DFT results

DFT-r2SCAN predicts that monoclinic Cu₃AuAg₈ (space group C2/m) has a mean distance from Au to its 12 nearest neighbours of 2.848 Å and a mean distance from Cu to its 12 nearest neighbours of 2.811 Å.

DFT-PBEsol gives orthorhombic PdAu₃ (space group Imm2) a mean distance from Au to its 12 nearest neighbours of 2.850 Å.

DFT-PBEsol gives monoclinic Ag₅AuZn₄ (space group C2) a mean distance from Au to its 12 nearest neighbours of 2.833 Å and a mean distance from Ag to its 12 nearest neighbours of 2.820 Å.

DFT-r2SCAN predicts that monoclinic Ag₂AuCu₂ (space group Cm) has a mean distance from Au to its 12 nearest neighbours of 2.785 Å and a mean distance from Ag to its 12 nearest neighbours of 2.788 Å.

DFT-PBEsol predicts that monoclinic Ta₃Ag₂Au (space group C2/m) has a mean distance from Au to its 12 nearest neighbours of 2.882 Å and a mean distance from Ag to its 12 nearest neighbours of 2.882 Å.